Task: estimate the DFT (PBEsol) result for a neutral Au-on-Ni antisite (next to 1 Au, 3 Cu, 6 Ni and 4 Sn) in Ni4AuCuSn2 in R-3m (32-atom cell).
Answer: density of electronic states g(E) within roughly 0.4 eV on either side of the Fermi level 0.491 states/eV per atom

Task: estimate the DFT (r2SCAN) result for the ThHg2(11-20) surface in P63/mmc, No. 194 (4.8 Å thick).
Answer: density of electronic states g(E) within roughly 0.4 eV on either side of the Fermi level 1.188 states/eV per atom

Q: What does DFT (PBE) give for W2Re2S4TeSe3 in Pm, No. 6?
A: The density of electronic states g(E) within roughly 0.4 eV on either side of the Fermi level is 0.392 states/eV per atom.

Task: estimate the DFT (PBE) result for ZrTiSi4 in Amm2, No. 38.
Answer: density of electronic states g(E) within roughly 0.4 eV on either side of the Fermi level 0.268 states/eV per atom

Q: What does DFT (PBE) give for AuBe in P213, No. 198 (remark: doubtful)?
A: The density of electronic states g(E) within roughly 0.4 eV on either side of the Fermi level is 0.191 states/eV per atom.

Task: estimate the DFT-LDA result for a neutral Ta vacancy in BaSrTa2O6 in P4/mmm, No. 123 (30-atom supercell).
Answer: density of electronic states g(E) within roughly 0.4 eV on either side of the Fermi level 0.107 states/eV per atom

Task: estimate the DFT (PBE) result for S substituting for N in rock-salt HfN in Fm-3m (12.5% S).
Answer: density of electronic states g(E) within roughly 0.4 eV on either side of the Fermi level 0.277 states/eV per atom

Q: What does WC give for vaesite (nickel disulphide)?
A: The density of electronic states g(E) within roughly 0.4 eV on either side of the Fermi level is 0.728 states/eV per atom.

Q: What does DFT (PBEsol) give for SnGe9 in R3m?
A: The density of electronic states g(E) within roughly 0.4 eV on either side of the Fermi level is 0.062 states/eV per atom.

Task: estimate the DFT (PBEsol) result for CoAgCuIn in P3m1, No. 156.
Answer: density of electronic states g(E) within roughly 0.4 eV on either side of the Fermi level 0.714 states/eV per atom, DOS spin polarization near EF -40.68 % and maximum spin magnetic moment on a single atom 1.471 Bohr magnetons

Task: estimate the DFT (PBEsol) result for a neutral Hf vacancy (site 2 of 3) in Hf3ZrC2N2 in Pmm2, No. 25 (32-atom supercell).
Answer: density of electronic states g(E) within roughly 0.4 eV on either side of the Fermi level 0.167 states/eV per atom

Task: estimate the DFT (PBEsol) result for CuAl3 in Pm-3m, No. 221.
Answer: density of electronic states g(E) within roughly 0.4 eV on either side of the Fermi level 0.349 states/eV per atom

Q: What does DFT (PBE) give for PtCu3 in Pm-3m, No. 221?
A: The density of electronic states g(E) within roughly 0.4 eV on either side of the Fermi level is 0.412 states/eV per atom.

Q: What does revTPSS give for Li2AgIn2 in R3m, No. 160?
A: The density of electronic states g(E) within roughly 0.4 eV on either side of the Fermi level is 0.217 states/eV per atom.

Task: estimate the rev-vdW-DF2 result for nickel monoxide in I4/mmm, No. 139 (remark: not the ground state).
Answer: density of electronic states g(E) within roughly 0.4 eV on either side of the Fermi level 0.818 states/eV per atom, DOS spin polarization near EF -15.65 % and maximum spin magnetic moment on a single atom 1.143 Bohr magnetons
As measured, NiO (rock salt, Fm-3m) has an ordered moment of 2 μB (for Ni).

Task: estimate the DFT (PBEsol) result for ZrPbH3 in Cmcm, No. 63.
Answer: density of electronic states g(E) within roughly 0.4 eV on either side of the Fermi level 0.223 states/eV per atom